Calculated properties

Task: estimate the r2SCAN result for the (011) surface of Y4PtS2 (Cmcm, no. 63).
Answer: E_surf 0.90 J/m2